Relaxed structures from a DFT study of an O vacancy near the interface of Hf0.5Zr0.5O2/SiO2 on Si(001)

They can include metastable forms and reference structures, such as a clean host or a free molecule. Learned potentials proposed many of the starting structures, and made any amorphous part.

A periodic cell (H4Hf17O129Si122Zr16, charge +2), relaxed in r2SCAN:
288
Lattice="10.8885 0 0 0 10.8885 0 1.0861 -0.355 38.0228" pbc="T T T"
Si 4.147 3.781 0.199
O 8.353 8.14 0.2
Si 9.518 9.277 0.237
Si 1.64 1.798 0.293
Si 2.067 7.05 0.359
Si 4.159 9.395 0.394
Si 7.207 7.039 0.526
Si 7.698 1.856 0.603
Si 9.315 3.675 0.625
Si 2.874 0.095 1.542
Si 0.311 8.164 1.526
Si 5.751 2.737 1.619
Si 3.145 5.443 1.643
Si 8.595 0.033 1.732
Si 0.232 2.811 1.84
Si 8.354 5.441 1.793
Si 5.678 8.259 1.788
Si 4.33 1.369 2.948
Si 9.847 6.83 2.986
Si 1.593 9.57 2.958
Si 6.987 4.11 3.122
Si 1.679 4.192 3.051
Si 4.403 6.802 3.103
Si 7.112 9.617 3.059
Si 9.9 1.328 3.178
Si 5.691 0.048 4.39
Si 8.427 2.724 4.415
Si 3.015 2.753 4.367
Si 0.293 5.513 4.415
Si 2.97 8.205 4.356
Si 8.474 8.194 4.375
Si 0.341 -0.031 4.491
Si 5.712 5.475 4.518
Si 9.808 4.112 5.749
Si 4.346 9.548 5.746
Si 1.686 1.391 5.78
Si 7.049 1.393 5.768
Si 4.325 4.098 5.796
Si 7.123 6.849 5.788
Si 1.627 6.874 5.766
Si 9.805 9.526 5.79
Si 8.421 0.018 7.112
Si 0.278 2.744 7.124
Si 5.707 2.751 7.143
Si 2.97 5.491 7.125
Si 5.722 8.199 7.133
Si 3.02 0.028 7.158
Si 8.461 5.464 7.153
Si 0.267 8.18 7.164
Si 4.379 1.393 8.518
Si 9.776 1.38 8.47
Si 1.62 4.133 8.483
Si 7.066 4.104 8.496
Si 4.352 6.823 8.488
Si 9.801 6.825 8.53
Si 1.631 9.547 8.497
Si 7.084 9.56 8.495
Si 11.11 -0.006 9.836
Si 3.01 2.797 9.838
Si 5.749 0.036 9.875
Si 8.405 2.721 9.862
Si 5.705 5.46 9.87
Si 11.152 5.457 9.887
Si 3.005 8.193 9.864
Si 8.42 8.189 9.883
Si 1.615 1.394 11.077
Si 9.737 4.102 11.2
Si 1.636 6.833 11.22
Si 7.04 6.832 11.23
Si 4.407 9.547 11.201
Si 7.079 1.37 11.291
Si 4.37 4.116 11.276
Si 9.756 9.55 11.27
Si 3.014 0.097 12.422
Si 11.11 2.668 12.452
Si 3.011 5.524 12.616
Si 8.387 5.471 12.599
Si 11.154 8.18 12.593
Si 8.375 -0.031 12.711
Si 5.726 2.738 12.674
Si 5.727 8.194 12.65
Si 1.572 4.058 13.723
Si 1.713 9.612 13.754
Si 4.326 1.322 13.949
Si 9.827 1.334 13.936
Si 7.055 4.131 14.046
Si 9.778 6.826 13.951
Si 4.29 6.934 14.056
Si 7.042 9.495 14.171
Si 2.66 2.529 15.09
Si 10.984 5.193 15.105
Si 0.596 0.185 15.186
Si 8.768 2.971 15.223
Si 5.878 5.775 15.341
Si 3.313 8.784 15.253
Si 5.137 10.416 15.271
Si 8.278 7.857 15.487
O 1.607 1.392 15.61
O 9.891 4.086 15.689
O 7.096 6.772 15.769
H 0.89 5.819 16.183
O 3.073 3.343 16.426
O 8.207 2.195 16.54
O 11.232 10.242 16.572
H 5.424 -0.037 16.667
O 5.12 5.436 16.737
O 2.513 8.65 16.704
O 8.937 8.121 16.966
Si 1.308 9.359 17.564
O 6.49 3.581 17.87
Si 7.864 2.737 18.035
Si 2.596 3.392 17.979
O 10.041 5.925 17.976
O 1.072 3.99 18.081
Si 5.319 4.663 18.141
Si 9.801 7.512 18.216
O 11.243 8.248 18.245
O 9.229 3.494 18.521
O 2.672 1.906 18.58
O 3.834 4.218 18.65
Si 10.509 4.515 18.654
O 1.99 10.267 18.709
O 7.43 1.54 19
O 5.939 5.582 19.317
Si 2.068 0.77 19.545
O 9.006 7.736 19.636
O 11.447 1.268 19.9
O 6.635 10.104 19.992
O 10.737 4.785 20.222
Si 7.513 0.568 20.279
O 9.11 0.267 20.443
Si 6.359 5.216 20.841
O 2.932 0.6 20.893
Si 10.375 1.034 21.064
O 7.814 4.582 21.112
Si 9.191 8.014 21.232
Hf 5.978 8.828 21.326
O 5.277 4.167 21.48
O 6.335 6.691 21.535
O 10.376 8.979 21.553
O 7.07 1.228 21.677
O 3.255 5.758 21.718
Zr 9.721 4.488 21.835
O 10.016 2.422 21.899
O 4.132 8.245 21.96
O 7.846 8.603 22.041
O 9.333 6.625 22.113
O 2.836 3.149 22.202
Si 3.883 4.362 22.245
O 1.535 7.68 22.189
O 11.026 0.297 22.359
Si 3.003 7.18 22.425
O 5.393 10.288 22.602
Hf 3.128 1.054 22.807
Zr 0.669 9.23 23.138
O 11.287 4.805 23.186
O 2.558 9.979 23.313
Zr 7.566 6.649 23.366
Hf 6.566 0.87 23.566
O 4.879 1.954 23.608
O 1.578 1.824 23.783
O 3.829 4.581 23.91
O 6.443 5.022 23.886
Hf 10.414 1.562 23.962
O 8.391 1.989 24.038
O 8.84 4.878 23.967
O 3.315 7.186 24.102
O 5.856 7.614 24.111
Hf 1.827 3.832 24.225
Zr 4.42 9.2 24.158
O 11.451 7.831 24.717
Zr 10.404 6.026 24.79
O 10.587 10.643 24.776
O 8.692 7.462 24.851
O 6.229 10.161 24.92
Hf 5.009 5.934 25.047
O 3.696 0.337 25.11
Zr 7.5 3.626 25.081
O 10.959 3.076 25.306
O 1.363 5.472 25.525
O 6.558 1.689 25.588
Zr 4.512 2.227 25.773
O 2.669 3.023 25.976
O 5.563 4.036 26.006
Hf 2.127 7.315 26.059
O 3.683 8.762 26.079
O 6.656 6.293 26.403
O 3.739 6.029 26.593
O 8.594 9.738 26.591
O 9.732 5.982 26.67
Zr 6.804 -0.244 26.802
Hf 10.501 10.437 26.808
O 1.418 0.784 26.918
Hf 8.263 7.582 26.851
O 1.237 9.115 26.916
Zr 2.999 10.479 26.945
O 7.949 3.753 27.004
O 9.888 1.459 27.127
Hf 0.892 2.726 27.208
O 4.665 0.908 27.419
O 6.459 8.823 27.653
Zr 6.441 4.938 27.97
O 1.844 6.855 28.106
O 9.925 7.908 28.108
O 7.232 1.122 28.27
O 10.349 3.912 28.275
Hf 8.827 2.503 28.448
O 2.197 3.752 28.425
O 4.849 3.672 28.547
Zr 3.311 5.461 28.578
O 7.983 6.165 28.64
Hf 9.914 5.856 28.82
O 2.76 9.683 28.925
O 10.583 10.314 28.915
O 5.146 6.426 28.966
Zr 11.694 8.498 29.027
Zr 5.539 1.853 29.283
O 0.877 1.873 29.427
O 7.225 3.438 29.506
Hf 5.686 8.374 29.476
O 5.31 10.487 29.767
O 3.66 1.508 30.01
O 11.024 6.939 30.213
Hf 2.291 2.961 30.325
O 9.216 1.873 30.359
O 2.812 5.064 30.494
O 7.304 8.266 30.467
Zr 10.86 0.481 30.6
Hf 3.475 10.353 30.615
O 9.484 4.673 30.804
O 0.976 9.364 30.947
O 4.333 8.502 31.034
O 5.803 2.412 31.407
Zr 7.856 3.222 31.467
O 1.925 0.891 31.71
O 0.952 3.649 31.817
Si 10.494 4.532 32.043
Si 7.655 8.403 32.031
O 6.978 4.911 32.206
Hf 11.114 7.879 32.185
O 9.883 -0.024 32.291
O 3.511 3.394 32.252
O 9.117 7.84 32.274
O 2.32 7.21 32.36
O 7.417 9.932 32.509
Zr 2.456 5.175 32.587
Si 4.803 2.55 32.683
O 11.143 5.83 32.728
O 7.849 1.663 32.755
O 6.449 7.59 32.851
O 3.107 9.872 32.872
Si 8.457 0.198 32.969
Si 2.652 0.52 33.14
O 9.535 3.699 33.145
O 4.641 5.962 33.084
Hf 3.955 7.987 33.064
O 4.168 1.149 33.186
Si 6.283 5.96 33.182
O 5.562 3.201 34.011
O 11.156 8.69 34.009
O 1.746 0.916 34.395
O 8.57 0.045 34.621
O 2.319 5.152 34.562
O 7.051 5.843 34.639
Si 9.512 3.485 34.769
O 3.289 7.608 34.918
O 8.044 2.724 35.236
O 10.657 2.451 35.251
O 9.173 7.504 35.325
Si 6.247 2.833 35.401
Si 10.703 8.132 35.435
Si 1.379 2.022 35.546
O 9.393 4.905 35.469
Si 2.342 6.437 35.548
Si 8.331 6.158 35.601
Si 7.923 1.007 35.687
O 6.301 1.225 35.709
O 11.71 6.933 35.852
O 5.854 3.71 36.676
O 10.799 9.241 36.657
O 1.779 1.258 36.955
O 2.839 5.903 37.003
O 8.576 0.857 37.106
O 7.736 6.143 37.107
H 5.932 9.581 37.211
H 10.874 3.746 37.309
O 3.979 2.421 37.878
O 4.191 7.88 37.94

A periodic cell (H4Hf17O129Si122Zr16), relaxed in r2SCAN:
288
Lattice="10.8885 0 0 0 10.8885 0 1.0861 -0.355 38.0228" pbc="T T T"
Si 1.638 1.778 0.241
Si 4.154 3.784 0.206
O 8.367 8.134 0.202
Si 9.507 9.299 0.245
Si 2.087 7.083 0.379
Si 4.184 9.423 0.432
Si 7.22 7.033 0.534
Si 7.703 1.868 0.607
Si 9.325 3.672 0.611
Si 2.876 0.121 1.544
Si 0.316 8.19 1.524
Si 5.761 2.75 1.624
Si 3.149 5.45 1.643
Si 8.592 0.044 1.741
Si 0.244 2.796 1.807
Si 8.369 5.434 1.79
Si 5.696 8.257 1.796
Si 4.341 1.378 2.956
Si 1.676 4.185 3.038
Si 9.857 6.836 2.984
Si 1.611 9.582 2.964
Si 7 4.115 3.13
Si 4.411 6.804 3.11
Si 7.121 9.619 3.074
Si 9.913 1.34 3.174
Si 5.698 0.055 4.392
Si 8.439 2.728 4.413
Si 3.021 2.762 4.361
Si 0.303 5.515 4.405
Si 2.977 8.208 4.354
Si 8.488 8.197 4.375
Si 0.351 -0.023 4.488
Si 5.722 5.478 4.519
Si 1.695 1.399 5.782
Si 7.061 1.396 5.772
Si 4.33 4.102 5.799
Si 9.817 4.118 5.751
Si 1.636 6.874 5.766
Si 7.133 6.854 5.793
Si 9.817 9.533 5.793
Si 4.354 9.552 5.75
Si 8.432 0.022 7.109
Si 0.287 2.75 7.12
Si 5.714 2.754 7.138
Si 2.977 5.496 7.122
Si 5.73 8.204 7.129
Si 3.026 0.033 7.154
Si 8.47 5.468 7.151
Si 0.277 8.182 7.16
Si 4.387 1.397 8.52
Si 9.786 1.385 8.473
Si 1.628 4.138 8.486
Si 7.073 4.107 8.497
Si 4.359 6.828 8.49
Si 9.811 6.829 8.533
Si 1.639 9.55 8.499
Si 7.093 9.566 8.498
Si 11.119 -0.002 9.831
Si 3.018 2.801 9.833
Si 5.758 0.04 9.869
Si 8.412 2.726 9.854
Si 5.712 5.464 9.863
Si 11.159 5.46 9.884
Si 3.013 8.197 9.859
Si 8.428 8.194 9.877
Si 1.621 1.4 11.079
Si 9.743 4.104 11.203
Si 1.643 6.837 11.222
Si 7.047 6.835 11.229
Si 4.412 9.555 11.202
Si 7.087 1.376 11.291
Si 4.377 4.121 11.276
Si 9.764 9.554 11.271
Si 3.022 0.102 12.411
Si 11.114 2.672 12.443
Si 3.018 5.527 12.612
Si 8.392 5.476 12.588
Si 5.732 8.197 12.639
Si 11.162 8.185 12.587
Si 8.383 -0.025 12.704
Si 5.732 2.742 12.666
Si 1.579 4.056 13.726
Si 1.718 9.622 13.755
Si 4.33 1.328 13.946
Si 9.832 1.342 13.941
Si 9.782 6.83 13.95
Si 7.061 4.136 14.045
Si 4.3 6.936 14.056
Si 7.048 9.498 14.165
Si 2.667 2.527 15.082
Si 10.984 5.194 15.093
Si 0.601 0.193 15.174
Si 8.771 2.98 15.212
Si 3.32 8.787 15.239
Si 5.886 5.78 15.329
Si 5.139 10.413 15.257
Si 8.278 7.86 15.473
O 1.615 1.394 15.623
O 9.893 4.093 15.702
O 7.099 6.777 15.784
H 0.887 5.82 16.175
O 3.08 3.337 16.429
O 8.21 2.205 16.541
O 11.234 10.255 16.573
H 5.418 -0.043 16.658
O 5.13 5.433 16.733
O 2.522 8.66 16.703
O 8.94 8.126 16.962
Si 1.313 9.369 17.551
O 6.491 3.579 17.894
Si 7.87 2.74 18.032
Si 2.6 3.394 17.974
O 10.046 5.934 17.989
O 1.076 3.993 18.089
Si 5.32 4.668 18.136
Si 9.806 7.524 18.207
O 11.248 8.259 18.244
O 9.231 3.499 18.532
O 2.673 1.915 18.598
O 3.835 4.225 18.651
Si 10.512 4.519 18.653
O 1.99 10.271 18.712
O 7.445 1.539 19.002
O 5.934 5.589 19.319
Si 2.067 0.77 19.548
O 9.012 7.75 19.634
O 11.445 1.265 19.91
O 6.632 10.109 20
O 10.738 4.783 20.226
Si 7.514 0.572 20.284
O 9.108 0.263 20.461
Si 6.356 5.22 20.84
O 2.927 0.599 20.901
Si 10.375 1.034 21.075
O 7.81 4.584 21.116
Si 9.19 8.017 21.23
Hf 5.975 8.831 21.333
O 5.272 4.173 21.483
O 6.334 6.695 21.537
O 10.373 8.979 21.568
O 7.064 1.233 21.679
O 3.25 5.763 21.721
Zr 9.72 4.489 21.836
O 10.015 2.423 21.907
O 4.128 8.248 21.954
O 7.845 8.606 22.042
O 9.327 6.625 22.108
O 2.836 3.15 22.206
Si 3.879 4.367 22.249
O 1.532 7.683 22.196
O 11.025 0.298 22.369
Si 3.002 7.185 22.429
O 5.388 10.293 22.607
Hf 3.128 1.054 22.815
O 11.286 4.804 23.189
Zr 0.666 9.232 23.152
O 2.556 9.979 23.319
Zr 7.565 6.65 23.37
Hf 6.563 0.874 23.572
O 4.877 1.958 23.613
O 1.576 1.824 23.786
O 3.823 4.589 23.911
O 6.441 5.025 23.883
Hf 10.412 1.562 23.976
O 8.39 1.989 24.041
O 8.838 4.881 23.969
O 3.317 7.193 24.103
O 5.855 7.619 24.111
Hf 1.825 3.831 24.235
Zr 4.418 9.207 24.17
O 11.45 7.83 24.723
Zr 10.402 6.026 24.799
O 10.584 10.64 24.782
O 8.692 7.465 24.851
O 6.232 10.165 24.921
O 3.699 0.335 25.113
Zr 7.496 3.628 25.088
Hf 5.009 5.936 25.052
O 10.959 3.075 25.312
O 1.363 5.473 25.529
O 6.557 1.691 25.59
Zr 4.51 2.221 25.79
O 2.67 3.021 25.977
O 5.559 4.034 25.999
Hf 2.13 7.313 26.073
O 3.684 8.764 26.087
O 6.66 6.286 26.396
O 3.74 6.03 26.593
O 8.591 9.739 26.595
O 9.729 5.982 26.671
Zr 6.8 -0.242 26.81
Hf 10.498 10.436 26.825
O 1.417 0.78 26.907
Hf 8.261 7.582 26.857
O 1.236 9.113 26.921
O 7.949 3.752 27.004
Zr 2.992 10.474 26.965
O 9.883 1.458 27.13
Hf 0.891 2.721 27.229
O 4.671 0.893 27.419
O 6.453 8.821 27.642
Zr 6.44 4.932 27.974
O 1.858 6.864 28.113
O 9.918 7.907 28.111
O 7.236 1.123 28.27
O 10.347 3.915 28.27
O 2.2 3.752 28.422
Hf 8.83 2.501 28.47
O 4.851 3.667 28.536
Zr 3.312 5.458 28.602
O 7.973 6.173 28.636
Hf 9.904 5.85 28.837
O 2.744 9.704 28.94
O 10.584 10.315 28.915
O 5.156 6.418 28.961
Zr 11.686 8.494 29.043
Zr 5.544 1.854 29.302
O 0.867 1.873 29.405
O 7.223 3.438 29.508
Hf 5.691 8.371 29.478
O 5.329 10.495 29.772
O 3.656 1.512 29.989
O 11.023 6.921 30.204
Hf 2.278 2.958 30.331
O 9.219 1.876 30.364
O 2.803 5.06 30.492
O 7.312 8.271 30.459
Zr 10.866 0.474 30.619
Hf 3.494 10.367 30.63
O 9.469 4.677 30.785
O 4.328 8.485 30.995
O 0.931 9.345 30.952
O 5.786 2.407 31.404
Zr 7.842 3.217 31.495
O 1.907 0.878 31.684
O 0.925 3.636 31.797
Si 10.466 4.516 32.039
Si 7.65 8.387 32.031
O 3.501 3.386 32.227
O 6.956 4.905 32.204
Hf 11.107 7.858 32.207
O 9.856 -0.04 32.272
O 2.307 7.186 32.347
O 9.106 7.807 32.266
O 7.409 9.911 32.517
Zr 2.429 5.141 32.632
O 7.824 1.638 32.737
Si 4.773 2.524 32.687
O 11.123 5.809 32.726
O 6.432 7.576 32.827
O 3.1 9.847 32.788
Si 8.443 0.183 32.982
Hf 3.94 7.971 33.044
O 4.135 1.107 33.124
O 9.489 3.696 33.117
O 4.631 5.953 33.096
Si 2.601 0.478 33.15
Si 6.271 5.953 33.192
O 5.54 3.168 34.004
O 11.126 8.687 34.004
O 1.692 0.745 34.405
O 8.552 0.038 34.624
O 2.325 5.299 34.553
O 7.041 5.855 34.64
Si 9.539 3.448 34.768
O 3.3 7.711 34.914
O 10.647 2.417 35.214
O 8.02 2.724 35.221
O 9.168 7.5 35.323
Si 1.602 2.125 35.445
Si 6.23 2.815 35.404
O 9.388 4.898 35.427
Si 10.677 8.168 35.453
Si 8.337 6.143 35.6
Si 2.358 6.546 35.572
Si 7.932 1.023 35.691
O 6.3 1.21 35.709
O 11.726 7.016 35.894
O 5.848 3.709 36.67
O 10.742 9.283 36.66
O 1.821 1.228 36.923
O 2.873 5.974 36.997
O 8.561 0.859 37.117
O 7.754 6.13 37.11
H 10.861 3.727 37.286
H 5.966 9.604 37.25
O 4.006 2.41 37.915
O 4.217 7.909 37.965

A periodic cell (H4Hf17O129Si122Zr16, charge -1, net moment 1 μB), relaxed in r2SCAN:
288
Lattice="10.8885 0 0 0 10.8885 0 1.0861 -0.355 38.0228" pbc="T T T"
O 2.883 2.728 0.193
O 8.322 8.112 0.198
Si 4.035 3.881 0.298
Si 9.469 9.265 0.275
Si 1.615 1.735 0.43
Si 2.009 7.056 0.394
Si 4.114 9.384 0.431
Si 7.212 6.966 0.514
Si 7.518 1.806 0.578
Si 9.192 3.58 0.61
Si 2.839 0.049 1.626
Si 0.249 8.153 1.559
Si 8.49 0.023 1.72
Si 5.688 2.802 1.655
Si 3.032 5.476 1.741
Si 8.324 5.386 1.812
Si 5.643 8.194 1.756
Si 0.108 2.759 1.856
Si 4.283 1.39 2.98
Si 9.795 6.798 3.015
Si 1.539 9.536 3.015
Si 1.565 4.157 3.081
Si 4.351 6.811 3.149
Si 7.043 9.577 3.059
Si 9.791 1.295 3.205
Si 6.937 4.11 3.175
Si 5.638 0.036 4.39
Si 2.938 2.743 4.384
Si 8.357 2.709 4.448
Si 2.92 8.196 4.4
Si 8.413 8.171 4.38
Si 0.223 5.491 4.453
Si 5.654 5.473 4.548
Si 0.266 10.841 4.505
Si 1.617 1.378 5.8
Si 6.991 1.368 5.794
Si 4.259 4.084 5.814
Si 9.739 4.094 5.787
Si 1.578 6.849 5.795
Si 7.067 6.843 5.819
Si 9.745 9.501 5.809
Si 4.293 9.552 5.774
Si 8.37 0.001 7.12
Si 0.222 2.733 7.138
Si 5.645 2.733 7.145
Si 2.919 5.476 7.142
Si 5.669 8.199 7.144
Si 2.96 0.024 7.168
Si 8.401 5.454 7.171
Si 0.214 8.162 7.172
Si 4.322 1.385 8.535
Si 9.724 1.367 8.484
Si 1.569 4.12 8.501
Si 7.006 4.087 8.507
Si 4.301 6.816 8.5
Si 9.751 6.812 8.548
Si 1.579 9.533 8.509
Si 7.036 9.552 8.513
Si 11.063 -0.015 9.832
Si 2.961 2.79 9.841
Si 5.701 0.029 9.874
Si 8.356 2.713 9.855
Si 11.105 5.447 9.891
Si 5.655 5.452 9.865
Si 2.959 8.185 9.861
Si 8.375 8.183 9.882
Si 1.568 1.385 11.08
Si 9.69 4.088 11.204
Si 1.593 6.826 11.225
Si 6.997 6.82 11.229
Si 4.362 9.539 11.206
Si 7.036 1.365 11.293
Si 4.324 4.11 11.278
Si 9.713 9.543 11.273
Si 2.973 0.09 12.404
Si 11.067 2.659 12.438
Si 2.973 5.52 12.61
Si 8.345 5.465 12.578
Si 5.687 8.185 12.634
Si 11.116 8.18 12.583
Si 8.338 -0.033 12.701
Si 5.685 2.736 12.66
Si 1.536 4.045 13.717
Si 1.674 9.614 13.755
Si 4.285 1.318 13.933
Si 9.791 1.331 13.94
Si 9.738 6.82 13.937
Si 7.019 4.128 14.037
Si 4.259 6.926 14.055
Si 7.009 9.486 14.159
Si 2.632 2.522 15.071
Si 10.944 5.188 15.076
Si 0.566 0.192 15.175
Si 8.734 2.978 15.199
Si 3.285 8.781 15.228
Si 5.1 10.406 15.242
Si 5.855 5.773 15.32
Si 8.246 7.852 15.463
O 1.576 1.398 15.624
O 9.852 4.091 15.695
O 7.066 6.771 15.783
H 0.848 5.818 16.156
O 3.069 3.33 16.417
O 8.178 2.209 16.534
H 5.375 -0.048 16.643
O 11.211 10.261 16.583
O 5.114 5.42 16.733
O 2.5 8.66 16.701
O 8.919 8.115 16.952
Si 1.296 9.372 17.55
O 6.482 3.578 17.924
Si 7.863 2.739 18.029
Si 2.594 3.388 17.961
O 10.034 5.93 17.987
O 1.07 3.986 18.074
Si 5.31 4.67 18.14
Si 9.791 7.522 18.196
O 11.232 8.258 18.238
O 9.23 3.492 18.524
O 2.673 1.909 18.586
O 3.824 4.221 18.648
Si 10.508 4.515 18.642
O 1.979 10.267 18.716
O 7.452 1.527 18.991
O 5.925 5.604 19.315
Si 2.075 0.769 19.547
O 9.007 7.756 19.628
O 0.569 1.273 19.916
O 6.649 10.103 19.997
O 10.749 4.779 20.213
Si 7.528 0.568 20.277
O 9.124 0.265 20.451
Si 6.382 5.23 20.826
O 2.942 0.606 20.896
Si 10.383 1.04 21.075
O 7.836 4.588 21.084
Si 9.211 8.026 21.22
Hf 5.998 8.83 21.336
O 5.302 4.18 21.471
O 6.371 6.702 21.527
O 10.407 8.977 21.548
O 7.086 1.235 21.67
O 3.277 5.771 21.716
Zr 9.741 4.496 21.83
O 10.033 2.433 21.902
O 4.144 8.255 21.925
O 7.876 8.619 22.044
O 9.349 6.631 22.094
O 2.869 3.16 22.2
Si 3.912 4.377 22.241
O 1.551 7.682 22.199
O 11.016 0.297 22.373
Si 3.026 7.196 22.422
O 5.415 10.295 22.604
Hf 3.164 1.061 22.813
Zr 0.687 9.239 23.147
O 11.316 4.817 23.173
O 2.575 9.987 23.302
Zr 7.599 6.668 23.369
Hf 6.599 0.872 23.568
O 4.922 1.966 23.592
O 1.599 1.831 23.767
O 3.859 4.6 23.902
O 6.47 5.04 23.857
Hf 10.44 1.565 23.98
O 8.422 1.991 24.027
O 8.87 4.896 23.963
O 3.349 7.213 24.094
O 5.884 7.638 24.087
Hf 1.859 3.841 24.215
Zr 4.435 9.226 24.172
O 11.484 7.851 24.726
Zr 10.443 6.038 24.788
O 8.741 7.485 24.837
O 10.631 10.651 24.795
O 6.26 10.169 24.924
Hf 5.045 5.952 25.033
O 3.725 0.341 25.089
Zr 7.517 3.633 25.063
O 10.991 3.101 25.294
O 1.406 5.492 25.51
O 6.589 1.7 25.575
Zr 4.532 2.223 25.763
O 2.689 3.043 25.963
O 5.597 4.056 25.985
Hf 2.157 7.336 26.077
O 3.719 8.775 26.094
O 6.714 6.304 26.361
O 3.776 6.058 26.573
O 8.629 9.766 26.593
O 9.796 6.014 26.669
Zr 6.809 -0.232 26.815
Hf 8.309 7.608 26.843
Hf 10.531 10.459 26.844
O 1.46 0.806 26.924
O 1.268 9.137 26.94
O 8.007 3.767 26.966
Zr 3.035 10.496 26.97
O 9.936 1.491 27.108
Hf 0.922 2.743 27.199
O 4.752 0.878 27.402
O 6.529 8.802 27.635
Zr 6.497 4.941 27.936
O 1.891 6.883 28.115
O 9.958 7.935 28.122
O 7.301 1.152 28.243
O 10.392 3.942 28.272
O 2.227 3.78 28.399
Hf 8.883 2.523 28.46
O 4.889 3.689 28.503
Zr 3.361 5.479 28.567
O 8.021 6.193 28.608
Hf 9.952 5.876 28.833
O 5.213 6.42 28.926
O 10.601 10.35 28.938
O 2.768 9.72 28.971
Zr 11.707 8.526 29.066
Zr 5.607 1.9 29.241
O 0.891 1.874 29.431
O 7.292 3.486 29.465
Hf 5.784 8.337 29.468
O 5.426 10.474 29.722
O 3.724 1.506 29.935
O 11.071 6.931 30.214
Hf 2.338 2.954 30.273
O 9.241 1.893 30.358
O 2.927 5.088 30.469
O 7.383 8.193 30.473
Hf 3.631 10.373 30.599
Zr 10.87 0.497 30.676
O 9.524 4.695 30.82
O 4.424 8.481 30.987
O 11.755 9.366 30.992
O 5.819 2.569 31.312
Zr 7.902 3.262 31.487
O 1.961 0.859 31.677
O 1.024 3.697 31.704
Si 10.557 4.513 32.04
Si 7.705 8.417 32.039
O 3.439 3.321 32.168
O 7.07 4.958 32.193
Hf 11.154 7.865 32.24
O 2.386 7.208 32.344
O 9.164 7.857 32.312
O 9.861 0.146 32.403
O 7.458 9.97 32.389
Si 4.805 2.586 32.582
Zr 2.496 5.17 32.557
O 7.752 1.722 32.724
O 11.216 5.812 32.73
O 3.176 9.825 32.793
O 4.313 1.057 32.875
O 6.498 7.618 32.874
Si 8.377 0.269 33.027
O 4.73 5.956 33.049
Hf 4.048 7.955 33.042
Si 2.775 0.482 33.055
O 9.759 3.595 33.152
Si 6.374 5.966 33.21
O 5.298 3.287 33.967
O 11.193 8.728 34.026
O 2.069 0.899 34.404
O 2.464 5.188 34.532
O 8.208 0.081 34.644
O 7.18 5.853 34.622
Si 10.009 3.444 34.815
O 3.411 7.622 34.906
O 11.549 2.921 35.143
O 8.813 2.505 35.338
O 9.259 7.47 35.343
O 9.636 4.915 35.367
Si 2.116 2.104 35.519
Si 4.975 2.742 35.498
Si 2.449 6.459 35.542
Si 10.757 8.139 35.457
O 6.181 1.605 35.636
Si 8.489 6.061 35.577
Si 7.794 1.272 35.66
O 11.821 6.97 35.804
O 5.325 3.823 36.688
O 10.824 9.22 36.698
O 1.976 1.342 36.957
O 2.866 5.904 37.011
O 7.876 5.989 37.08
O 8.152 0.806 37.156
H 5.849 9.602 37.243
H 10.761 3.647 37.302
O 4.116 7.898 37.967
